First-principles data

Mn8O13F3 (space group Pm) by r2SCAN+U → crystal density 4.86 g/cc
Yb2Cu(SO4)2(TeO3)2 (space group P-1) by DFT (r2SCAN) → crystal density 5.34 g/cc
orthorhombic Bi₃Te (space group Pmmn) by r2SCAN+rVV10 → crystal density 9.34 g/cc
orthorhombic Ga₂MgCa₈ (space group Immm) by DFT (r2SCAN) → crystal density 2.26 g/cc
Tl2NiNp3O12 (space group C2/m) by DFT (r2SCAN) → crystal density 7.36 g/cc
tetragonal InZn₈ (space group I4/mmm) by DFT (r2SCAN) (remark: elastically unstable) → crystal density 7.53 g/cc
Rb2GeSe3 (space group C2/m) by r2SCAN+rVV10 (remark: elastically unstable) → crystal density 3.96 g/cc
FeMoN2 (space group P63/mmc) by DFT (r2SCAN) → crystal density 7.69 g/cc
Cu3Co3Te2O16 (space group P1) by r2SCAN+U → crystal density 5.68 g/cc, ΔH_f (incl. SOC) -0.837 eV/atom
SrLa3VO8 (space group Cmcm) by DFT (r2SCAN) → crystal density 5.38 g/cc
rhombohedral Sn₁₀Au₄Ni (space group R3̄m) by DFT (r2SCAN) (remark: elastically unstable) → crystal density 9.30 g/cc
tetragonal Ni₄Fe₃ (space group I4/mmm) by DFT (r2SCAN) (remark: elastically unstable) → crystal density 8.53 g/cc
hexagonal SnIrU (space group P6̄2m) by DFT (r2SCAN) → crystal density 14.2 g/cc
orthorhombic CuSr₂TeS₅ (space group Cmc2₁) by DFT (r2SCAN) → crystal density 4.16 g/cc
orthorhombic Al₃V₁₂Ge (space group Pmmm) by DFT (r2SCAN) → crystal density 5.75 g/cc
BaAu3As (space group I4mm) by DFT (r2SCAN) → crystal density 11.3 g/cc
monophosphate tungsten bronze W₅O₁₉P₂ (space group P2₁/c) by r2SCAN+U → crystal density 5.95 g/cc
orthorhombic SnBi₂O₅ (space group Pnma) by DFT (r2SCAN) → crystal density 8.37 g/cc
hexagonal InAuPd₃Sr (space group P6̄m2) by DFT (r2SCAN) → crystal density 9.74 g/cc
Ti3MnCu2Al3 (space group P-62m) by DFT (r2SCAN) → crystal density 5.17 g/cc
trigonal RhMnAsO₆ (space group P3̄1c) by r2SCAN+U → crystal density 5.92 g/cc
hexagonal Bi₂Sn₃AuCa₃ (space group P6̄2m) by r2SCAN+rVV10 (remark: elastically unstable) → crystal density 7.14 g/cc
trigonal Nb₃TiLaBa₄O₁₅ (space group P3m1) by DFT (r2SCAN) → crystal density 6.25 g/cc
hexagonal PdUSb (space group P6₃/mmc) by DFT (r2SCAN) → crystal density 10.9 g/cc